First-principles data

Formula  Case  Method  Remark  Result
antiparallel bilayer of boron phosphide on MoS2 midway between AbA Ba and AbA Cb stacking  stacking listed bottom to top, anions in uppercase, layers strained to a common in-plane lattice constant  rev-vdW-DF2 in Quantum ESPRESSO on VASP's geometries  not checked against measurements; sensitive to the choice of valence shells  energy relative to AbA Ba stacking -5.47 meV per unit cell
gas-phase dissociative electron attachment e⁻ + iBu → Me2C=CH2 + H⁻  parent molecule: isobutyl radical  B2GP-PLYP-D3(BJ)//ωB97X-D3(BJ)  not checked against measurements  thermochemical threshold energy at 0 K 0.72 eV
the reaction CO* → C* + O* on Ni/Si-terminated NiSi(010) (axes b < a < c)  -  RPBE//rev-vdW-DF2  not checked against measurements  reaction energy (each species adsorbed separately) -0.62 eV
Al(acac)(CH3) adsorbed on Al/Sc-terminated Al3Sc(111)  acac: acetylacetonate  rev-vdW-DF2  some starts fell apart, so it may be short-lived  net Bader charge on the adsorbate -1.38 e; work function change on adsorption (one adsorbate per 1.16 nm²) -0.48 eV; highest harmonic wavenumber of the adsorbate 3038 cm-1
polar orthorhombic (Pca21) HfO2 with Y on 6.25% of the cation sites, compensating vacancies on 1.56% of the O sites and uncompensated vacancies on 1.56% of the O sites  stress-free, one quasi-random Hf30Y2O62 cell  r2SCAN+rVV10  -  volume per cation site 33.38 Å³; mean polar displacement of the anions from their fluorite sites 0.276 Å
a-InGaO (In:Ga = 1:2)  O atom (bonded to 3 Ga; 3.86 Å from the defect) (the lower in shift of 2 such) at interstitial H (charge -1; as H on metal; nearest metals Ga at 1.5 Å, In at 3.0 Å, In at 3.0 Å, Ga at 3.1 Å and Ga at 3.2 Å)  DFT-r2SCAN  not checked against measurements; a learned potential made the glass; usually not the lowest form at this charge; without the cell's charged background, about 0.2 eV higher per unit of positive charge; with the core hole its sign may differ  initial-state O 1s binding-energy shift (relative to its element's mean in the defect-free film) 0.00 eV; initial-state O 1s binding-energy shift (relative to the same atom without the defect) -0.04 eV
the gas-phase dissociation RuO2(OH)⁻ → RuO2 + OH⁻  -  ωB97M-V//ωB97X-D3(BJ)  not checked against measurements  dissociation energy at 0 K 4.23 eV
Ru(0001), with a quarter layer of O in hcp hollows (2×2)  Cl atom (bonded to Hf, and to 2 Ru of the surface) of intact adsorbed HfCl4, coverage 0.99 per nm²  RPBE ΔSCF on r2SCAN+rVV10 geometries  its lab check passed, but had no case like this  core-level Cl 2p3/2 binding energy (from the Fermi level, calibrated to one measured line) 198.81 eV
exit-channel complex of the gas-phase MoOCl₄ + CH₃ → MoOCl₃ + CH₃Cl abstraction  total electron spin 1/2  PW6B95-D3(BJ)//ωB97X-D3(BJ)  not checked against measurements  enthalpy at 298 K relative to the separated reactants -199.0 kJ/mol
amorphous In-Ga-Zn oxide (In:Ga:Zn = 1:1:4)  O atom (bonded to 4 Zn; 2.66 Å from the defect) at interstitial H (charge -1; as H on metal; nearest metals Zn at 1.7 Å, Zn at 1.8 Å, Zn at 2.2 Å, Zn at 2.7 Å and Zn at 2.9 Å)  LAK on r2SCAN geometries  such values missed their lab check; a learned potential made the glass; usually not the lowest form at this charge  quadrupole coupling C_Q of ¹⁷O 0.65 MHz
gas-phase reaction HCl + Si(OCH3)(OSiH3)3 → Si(OH)(OSiH3)3 + CH3Cl  second reactant: a molecular model of a methoxy group; surface modeled: silica  ωB97X-D3(BJ)  -  reaction entropy at 298 K and 1 bar 13.8 J/(mol K); zero-point contribution to the reaction enthalpy 6.2 kJ/mol
rutile cell of 8 TiO₂ formula units in which zirconium replaces 6 of the titanium atoms  SQS, no configurational averaging, zero stress, space group: Cm, axes: ideal rutile cell, a ≤ b  r2SCAN+rVV10  this method missed its lab check; the cell is polar, so this may be a frozen ferroelectric's response; undoped rutile TiO2 comes out much too soft  soft-mode frequency along a 169 cm-1; soft-mode frequency along b 169 cm-1; soft-mode frequency along c 262 cm-1; soft-mode share of the ionic permittivity along a 0.36; soft-mode share of the ionic permittivity along b 0.36; soft-mode share of the ionic permittivity along c 0.62